With r²SCAN+rVV10, we obtain for the reaction Al-O + HCl → Al-Cl + H-O of one molecule with one Al-O bond in amorphous-phase Al₃O₃N (after reaction, site: 1.7 Å Al–O bond selected for low product energy, Al coordinated by 4 O, leaving O by 2 Al, angle to the bond 166°) (remark: a learned potential made the glass; other bonds change too; the molecule falls apart with no barrier; the attacked bond doesn't fully break) a net atomic charge on the attacked Al (Bader) of 2.50 e, a q_Bader(leaving O) of -1.51 e, a q_Bader(Cl of the molecule) of -0.85 e and a q_Bader(transferred H) of 0.64 e.

Calculations on the reaction Al-O + H2 → Al-H + H-O of one molecule with one Al-O bond in amorphous HfAl2O5 (at one 1.8 Å bond picked for a low transition state, with the attacked Al bonded to 4 O, and the leaving O to 3 Al at angles of 120° and 131° to the bond, at the transition state) with r²SCAN+rVV10 (remark: a learned potential made the glass; other bonds change too) yield a net atomic charge on the attacked Al (Bader) of 2.49 e, a q_Bader(leaving O) of -1.56 e, an atoms-in-molecules (AIM) net charge of the molecule's attacking hydrogen of -0.46 e and a q_Bader(transferred H) of 0.35 e.

With r²SCAN+rVV10, we obtain for the reaction Al-O + HCl → Al-Cl + H-O of one molecule with one Al-O bond in amorphous-phase Al₂SiO₅ (site: 1.81 Å Al–O bond (typical), attacked Al CN 4 (O), leaving O with 1 Si and 2 Al neighbours at 112° and 122° to the bond, transition state) (remark: a learned potential made the glass; other bonds change too) a net atomic charge on the attacked Al (Bader) of 2.50 e, a q_Bader(leaving O) of -1.58 e, a q_Bader(Cl of the molecule) of -0.54 e and a q_Bader(transferred H) of 0.44 e.

Calculations on the reaction Al-O + H2O → Al-OH + H-O of one molecule with one Al-O bond in amorphous-phase LaAlO₃ (at one 1.76 Å bond picked for a low transition state and for a low product, with the attacked Al bonded to 4 O, and the leaving O to 2 Al and 1 La at angles of 95° and 121° to the bond, with the molecule beside it, before it reacts) with r²SCAN+rVV10 (remark: a learned potential made the glass; other bonds change too) yield a net atomic charge on the attacked Al (Bader) of 2.46 e, a q_Bader(leaving O) of -1.60 e, a q_Bader(O of the molecule) of -1.38 e and a q_Bader(transferred H) of 0.65 e.